| Compound | Space group | Method | Remark | Mean Fermi speed [10⁵ m/s] |
|---|---|---|---|---|
| MgWPt2 | P4/mmm | HISS | doubtful | 6.773 |
| orthorhombic AuCuIn2 | #38 | LDA | doubtful | 10.16 |